{"compound": "gaseous BH2Et", "system": "name: ethylborane", "method": "ωB97X-D3(BJ)", "zero-point energy [eV]": 2.315}